First-principles data

At the DFT-PBEsol level, CdMgAsO4F in C2/c, monoclinic shows a theoretical minimum direct band gap of 2.563 eV.